Calculated properties

(101) α-cristobalite SiO2 bearing 4.9 OCH3 groups per nm², etch step (*O)3Si(OCH3) + HF(g) + HF(g) → (*O)3SiF + CH3OH(g) + HF(g) (HF replacing OCH3, with a second HF as the proton's relay), lateral cell size: 1.63 nm² | transition-state theory on HSE06-D3(BJ)//r2SCAN+rVV10 with a CCSD(T) cluster correction (remark: r2SCAN+rVV10 missed its lab check on barriers) | decadic logarithm of the barrier-crossing rate constant in s⁻¹ from the adsorbed state at 25 °C: -7.9 | decadic logarithm of the barrier-crossing rate constant in s⁻¹ from the adsorbed state at 250 °C: 0.0 | decadic logarithm of the barrier-crossing rate constant in s⁻¹ from the adsorbed state at 600 °C: 4.1